Computed values

* FE Hf0.5Zr0.5O2(111) (Pca2_1) between (111)-oriented platinum plates with no voltage across them, 6 cation planes thick, ordered alloy, fcc Pt strained to fit the film, abrupt single-domain model, polarization counted from cubic fluorite, with 1/2 H added for each outermost cation at its top interface, polarized away from the top interface: r²SCAN+rVV10 (remark: not checked against measurements) out-of-plane electric field in the film (negative when opposite to the polarization) 1.7 MV/cm
* monoclinic ZrO2 (P21/c), Ga on Zr's site next to a vacancy of O, charge -3, on the O site with 3 Zr at 2.05 to 2.16 Å, atom: Zr with 6 O at 2.08 to 2.24 Å and 1 Ga at 2.75 Å, 2.1 Å from the defect: HSE06 ΔSCF on r²SCAN geometries (remark: such values missed their lab check, which had only other elements) Zr 3d core-level shift relative to the perfect crystal -2.37 eV
* reaction Al(CH3CH(CH2)CH3)Cl* → Al(CH3CH(CH2)CH3)* + Cl* on Al/Cu-terminated η2-CuAl(001) (axes b < c < a): RPBE//rev-vdW-DF2 (remark: this method puts whole depositions too far uphill) reaction energy relative to isolated adsorbed species, without coadsorbate interactions -0.02 eV
* the reaction TaCpN* + H* → TaN* + CpH* on N-terminated ε-TaN(10-11): r²SCAN+rVV10//rev-vdW-DF2 (remark: the same calculation in rev-vdW-DF2 missed its lab check; the saddle is only one stage's, and another may be higher; DFT didn't follow the whole path) transition-state energy relative to the separately adsorbed reactants 3.06 eV
* single Cu atom adsorbed on θ-CuAl2(001) (Al termination) bearing 6.8 preadsorbed I per nm², periodic surface cell of 1.46 square nanometres: rev-vdW-DF2 (remark: this method missed its lab check on clean surfaces; the surface itself rearranges; an adsorbed atom has sunk below the surface; an adsorbed state may be short-lived) ΔEf (reference: Cu(s)) -0.18 eV, adsorption energy penalty vs. the clean surface (positive = weaker binding) -0.57 eV
* bare rutile SnO2(110), etch step Br2(g) → Br (on 1 O) + Br (on 1 Sn) (Br2 breaking its Br-Br bond), 1.29 nm² cell: RPBE//r²SCAN+rVV10 (remark: not checked against measurements; may be too low, as electrons may enter the slab's coarsely sampled conduction band; sensitive to the slab's thickness) E_act (adsorbed reactants → TS) 0.59 eV, TS energy relative to isolated reactants 0.40 eV, reverse barrier height 0.45 eV
* amorphous multicomponent oxide with In, Ga and Zn cations in a mole ratio of 1:2:1, Ga atom (neighbours O at 1.89, 1.95, 1.99 and 2.00 Å; H at 1.61 Å; nearest metal Zn at 3.04 Å; 1.61 Å from the defect) at interstitial H (charge -1; as H on metal; nearest metals Ga at 1.6 Å, Ga at 2.7 Å, Zn at 2.7 Å, Zn at 3.0 Å and Zn at 3.3 Å): r²SCAN (remark: such values missed their lab check; a learned potential made the glass; usually not the lowest form at this charge) ⁷¹Ga QCC (C_Q) -21.9 MHz, electric-field-gradient (EFG) asymmetry η 0.33
* •N≡Ga3 dangling bond with an added H, near the interface of Si3N4 on polar-face GaN, interface 2 (Si3N4 on N-polar GaN(000-1)), 1.0 Å into the GaN: r²SCAN (remark: one site in one model; a lower structure may be missing; not checked against measurements) passivation energy referenced to molecular H2 (negative = exothermic, EF at mid-gap of GaN) -2.09 eV
* a-SiO2 surface, OH coverage 4.1 nm⁻², etch step (*O)SiF3 + HCl(g) + H2O(g) → *OH + H2O(g) + SiClF3(g) (HCl breaking the last Si-O back bond, with H2O as the proton's relay; once the site has reacted with 2 HF), initial bond lengths at one Si site: Si–F 1.56, 1.57, 1.57 Å, Si–O 1.60 Å, cell area 1.45 nm²: RPBE//r²SCAN+rVV10 (remark: not checked against measurements; a proton is already shared or passed in the adsorbed state; one patch of a glass that a learned potential made; one site of one small amorphous model; the surface is metastable, as it has a lower form) co-adsorption energy of both molecules before reaction (negative if bound) -0.09 eV
* dissociation of adsorbed Al(C2H5)I2 into Al(C2H5)I* and I* on Al-terminated ZrAl3(110) (D0₂₃ structure): harmonic transition-state theory on optB88-vdW//rev-vdW-DF2 (remark: the same calculation in rev-vdW-DF2 missed its lab check on barriers) log10(kf/s⁻¹) at 200 °C 11.7, log10(kf/s⁻¹) at 300 °C 11.9, log10(kf/s⁻¹) at 400 °C 12.0, log10(k_rev/s⁻¹) at 300 °C, per site at unit coverages 9.6, base-10 logarithm of the reactive sticking coefficient at 300 °C 0.0
* Si-F hydrolysis of Si(SiH3)3-F by H2O (halogen-etched Si cluster model, aqueous), associative mechanism, in pure water, 2 extra water molecules treated explicitly: r²SCAN-D4/SMD//B3LYP-D4 (remark: this method missed its lab check) complexation free energy at 25 °C (reactant complex minus separated reactants) 21.2 kJ mol⁻¹, activation free energy from the separated reactants to the first transition state (Si–O bond formation) at 25 °C 66.8 kJ mol⁻¹, relative free energy ΔG of the adduct IM1 at 25 °C (separated reactants taken as zero) 61.2 kJ mol⁻¹, G(INT2, adduct) − G(separated reactants) at 25 °C 65.9 kJ mol⁻¹, relative Gibbs energy of transition state 3 (Si-F cleavage and 2 H transfers, separated reactants = 0, 25 °C) 66.9 kJ mol⁻¹, product-complex free energy at 25 °C, referenced to the free reactants 22.2 kJ mol⁻¹
* reaction SiH3SiH2* → SiH3* + SiH2* on Si-terminated IrSi(011) (axes b < a < c) precovered with 10.2 F per nm², periodic surface cell of 1.57 square nanometres: harmonic transition-state theory on r²SCAN+rVV10//rev-vdW-DF2 (remark: the same calculation in rev-vdW-DF2 missed its lab check on clean surfaces' barriers; the surface itself rearranges; the layer rearranges into a lower form than its reference; an adsorbed state may be short-lived; the layer has a lower arrangement that the search missed; counts from the reactant's rearranged layer; the top may be too high, as its layer is in a higher form than the reactant's; the search may have missed a lower arrangement of the layer; may include a further rebuilding of the surface; the barrier may be far too high, as the top wasn't joined to the reactant; no saddle, as the path falls straight to the products) log10(kf/s⁻¹) at 200 °C -5.4, log10(kf/s⁻¹) at 300 °C -2.5, log10(kf/s⁻¹) at 400 °C -0.4
* bilayer of HfSSe (S-Hf-Se from the bottom) on HfSSe (Se-Hf-S from the bottom) in AcB BcA stacking, stacking listed bottom to top, anions in uppercase: HSE06-D3(BJ) on r²SCAN+rVV10 geometries (remark: not checked against measurements; sensitive to the layer spacing, which this method didn't relax) energy relative to AcB CaB stacking 100.58 meV per unit cell
* hydroxylated monoclinic HfO2(-111) with 2.3×10¹⁴ cm⁻² terminal and 2.3×10¹⁴ cm⁻² bridging OH groups, reaction O-H* + Fe(iPr-amd)2 → O-Fe(iPr-amd)* + HiPr-amd (first ligand exchange; iPr-amd = N,N'-diisopropylacetamidinato), 1.31 nm² simulation cell: HSE06-D3(BJ)//r²SCAN+rVV10 (remark: not checked against measurements) adsorption energy before reaction, E(adsorbed) − E(separated) -2.21 eV, net reaction energy including product desorption, from separated reactants to separated products -1.19 eV, overall reaction energy at the best site found, separated reactants to separated products -1.34 eV, E(adsorbed products) − E(separated reactants), before desorption -2.57 eV, E_des (product) 1.38 eV
* amorphous multicomponent oxide with In, Ga and Zn cations in a mole ratio of 3:1:1, O atom (of a hydroxyl; neighbours In at 2.18 Å (which has 6 O), In at 2.21 Å (6 O), In at 2.44 Å (6 O); H at 0.994 Å; 0.99 Å from the defect) at interstitial H (charge +1; as a hydroxyl; nearest metals Zn at 2.2 Å, In at 2.4 Å, In at 2.6 Å, Ga at 2.6 Å and In at 2.9 Å): r²SCAN with half a core hole (remark: such values missed their lab check; a learned potential made the glass) O K-edge absorption onset shift relative to the same atom without the defect 1.91 eV, centre-of-gravity shift of the O K-edge absorption spectrum with respect to the same atom in the defect-free cell 1.62 eV
* single-layer ZrS2 capped with an oppositely oriented MgCl2 monolayer in the AbC AcB arrangement, stacking listed bottom to top, anions in uppercase, layers strained to a common in-plane lattice constant: HSE06 on r²SCAN+rVV10 geometries (remark: not checked against measurements) Γ-point valence band edge referenced to the upper vacuum level -7.016 eV, layer 1 character of the valence-band maximum (bottom layer = 1) 100 %, layer 2 character of the valence-band maximum (bottom layer = 1) 0.00 %, E_CBM(M) − E_vac (top side) -5.074 eV, CBM weight on layer 1 from the bottom 100 %, CBM weight on layer 2 from the bottom 0.00 %
* interstitial H near the interface of nitrided SiO2 on 4H-SiC(11-20), site in a-SiO2 at 2.3 Å from interface no. 1, bound to 1 N in the +1 state and to 1 Si in the -1 state: HSE (remark: one site in one model; a metastable level; its depth differs with its charge; this method missed its lab check; includes rebonding) vertical (-1 → 0) level relative to the valence band maximum of 4H-SiC -0.19 eV, Franck-Condon relaxation energy in charge state 0 after the vertical transition from -1 1.71 eV, ΔQ (0/-1) 5.9 amu^½ Å
* reaction dmap* → CH3N(CH3)CH2C(CH3)O* + H* on Al/Ni-terminated NiAl(110) precovered with 2.4 dmap per nm², 1.64 nm² cell, dmap: 1-dimethylamino-2-propoxide: harmonic transition-state theory on r²SCAN+rVV10//rev-vdW-DF2 (remark: the same calculation in rev-vdW-DF2 missed its lab check on clean surfaces' barriers; the layer rearranges into a lower form than its reference; the layer has a lower arrangement that the search missed; the layer rearranges into a higher form than its reference, and a lower one may exist) log10(k_rev/s⁻¹) at 300 °C, per site at unit coverages 3.5
* non-crystalline Si3N4 with surface concentrations [NH2] = 4.3 nm⁻² and [NH] = 4.3 nm⁻², etch step (*N)Si(OH)3 + H2O(g) → *NH + Si(OH)4(g) (H2O breaking the last Si-N back bond, with a neighbouring group of the surface as the proton's relay; once the site has reacted with 2 H2O), at the Si atom initially coordinated to three O at 1.62, 1.64 and 1.64 Å and one N at 1.75 Å, breaking the 1.75 Å bond, 1.16 nm² supercell: rev-vdW-DF2//r²SCAN+rVV10 (remark: r2SCAN+rVV10 missed its lab check on barriers; its edge-sharing tetrahedra may be unusually reactive; one patch of a glass that a learned potential made; one site of one small amorphous model; the surface is metastable, as it has a lower form) E_act (adsorbed reactants → TS) 1.31 eV, TS energy relative to isolated reactants 0.76 eV, reverse barrier from the adsorbed products 1.60 eV, ΔE_overall (maximum of later-state minus earlier-state energy, incl. desorption) 1.31 eV
* gas-phase dissociative ionization e⁻ + SbCl3(NMe3) → SbCl2(NMe3)⁺ + Cl + 2 e⁻: CCSD(T)//ωB97X-D3(BJ) (remark: not checked against measurements) minimum energy thermochemically required for the reaction at 0 K 9.44 eV
* gas-phase ligand transfer Pt(acac)2 + BCl3 -> Pt(acac)Cl + BCl2OC(CH3)(CHC(CH3)(O)), acac: acetylacetonate: ωB97X-D3(BJ) length of the first reactant's platinum–oxygen bond undergoing reaction 1.99 Å, MBO(Pt–O) for the reacting bond in the first reactant 1.21, Hirshfeld charge of Pt in the first reactant 0.34 e, bond distance d(B–Cl) (reactant 2, reacting bond) 1.74 Å, B-Cl Mayer BO (reacting bond, reactant 2) 1.33, B Hirshfeld charge (reactant 2) 0.16 e
* ferroelectric lithium tantalate (R3c, rhombohedral), Ga-on-Ta substitution (GaTa): HSE (remark: the host's gap is unsure) ε(3+/2+) − Ev 1.26 eV, Ec − ε(3+/2+) 4.16 eV, ε(2+/2-) − Ev 1.52 eV, Ec − ε(2+/2-) 3.91 eV
* HfSiO4 (hafnium orthosilicate) (I4_1/amd, tetragonal), La–La complex (LaHf–LaHf), charge -1, spin 1/2, about C2h symmetry, nucleus: O with 1 Si at 1.61 Å, 1 Hf at 2.16 Å and 1 La at 2.27 Å, 4.18 Å from the atom with the most spin, mean of 2 alike: HSE ¹⁷O isotropic hyperfine coupling constant -7.78 MHz, ¹⁷O anisotropic HFCC A_aniso (A∥ = A_iso + 2A_aniso) -8.51 MHz, integrated spin magnetization in the atom's Voronoi volume 0.048 electrons, net s-electron spin within the atom's projector augmented-wave sphere 0.001 electrons, site-projected net spin of p character (PAW sphere) 0.044 electrons
* indium gallium oxide (amorphous, 1 In per 2 Ga), O atom (bonded to 1 In and 2 Ga at 1.86 to 2.19 Å), quenched structure 5, no defects: r²SCAN with semicore states (remark: such values missed their lab check; a learned potential made the glass) ¹⁷O NMR quadrupolar coupling parameter C_Q 6.16 MHz
* amorphous multicomponent oxide with In, Ga and Zn cations in a mole ratio of 5:1:6, Zn atom (neighbours O at 1.90, 1.95, 1.99 and 2.09 Å; nearest metal Zn at 2.89 Å; 2.65 Å from the defect) at interstitial H (charge +1; as a hydroxyl; nearest metals Zn at 2.5 Å, Zn at 2.5 Å, Zn at 2.5 Å, Zn at 2.6 Å and Zn at 2.8 Å): r²SCAN ΔSCF (remark: not checked against measurements; a learned potential made the glass; includes a lasting rearrangement of the glass; without the cell's charged background, about 0.2 eV higher per unit of positive charge) XPS chemical shift ΔEb of the Zn 2p level relative to its mean in the defect-free film -0.01 eV
* gas-phase electron-impact dissociative ionization e + Fe(OAc)3 → Fe(OAc)2⁺ + OAc + 2e: PBE0-D3(BJ)//ωB97X-D3(BJ) (remark: not checked against measurements) minimum energy thermochemically required for the reaction at 0 K 10.75 eV
* cubic boron arsenide (F-43m, cubic), Ge-on-B substitution (GeB), spin-polarized, total moment 0 μB at charge state +1 and 1 μB at charge state 0: r²SCAN (remark: one charge would lose its carrier to a band; such barriers missed their lab check, and real ones can be far lower) classical barrier for electron capture at charge state +1 (configuration-coordinate diagram) 0.02 eV, non-radiative electron-capture barrier by Marcus theory, starting from charge state +1 0.02 eV
* rutile (titania), Au-on-Ti substitution (AuTi), spin-polarized, total moment 0 μB at charge state +1 and 1 μB at charge state 0: HSE06 + one-dimensional multiphonon theory (remark: one charge is never the lowest (negative U); depends on the cell's size; a lower state was found; from an extrapolated curve; other routes probably dominate; such values missed their lab check badly, and real capture can be far faster) σn (direct multiphonon, 300 K, q = +1) 1.3e-15 cm², σn (direct multiphonon, 150 K, q = +1) 1.3e-15 cm², σn (direct multiphonon, 450 K, q = +1) 1.4e-15 cm², electron capture coefficient Cn at 300 K by direct multiphonon capture, initial charge state +1 1.6e-08 cm³/s, Ea of the electron capture cross section around 300 K, defect initially in charge state +1 0.00 eV
* Ta2AlC (P6_3/mmc, hexagonal), Mn interstitial defect (Mn_{i}): r²SCAN (remark: not checked against measurements) solution energy of Mn relative to bulk Mn 1.96 eV
* Si(OH)2F-OSiH3 cluster model of SiO2 at the first transition state of silicon–oxygen bond scission by HF2⁻ in water, 2 further explicit waters, etchant at 1 mol/L, associative path; at this point: Si-F forms: B3LYP-D4/C-PCM distance between the central Si and the leaving O 1.638 Å, absolute value of the imaginary frequency 145 1/cm, internuclear distance of the nascent Si–F bond 2.170 Å, attack angle relative to the bond to the leaving group 82 deg
* SiHI2* on Mo3Si(110) (Si-terminated) with 8.9 Cl per nm² pre-adsorbed, periodic surface cell of 1.35 square nanometres: RPBE//rev-vdW-DF2 (remark: the same calculation in rev-vdW-DF2 missed its lab check on clean surfaces; the surface itself rearranges) formation energy E_f with respect to gaseous HI, SiH4 and H2 0.42 eV
* amorphous In-Ga-Zn oxide (In:Ga:Zn = 3:2:1), Zn atom (neighbours O at 1.93, 1.95, 2.00 and 2.02 Å; nearest metal Ga at 3.14 Å), defect-free, quenched sample 7: HSE06 ΔSCF on r²SCAN geometries (remark: not checked against measurements; a learned potential made the glass) XPS chemical shift ΔEb of the Zn 2p level relative to its mean in the defect-free film 0.33 eV